Ba2HfMoO6 (I4/mmm) by r2SCAN+U -> net moment 0.00 μB per atom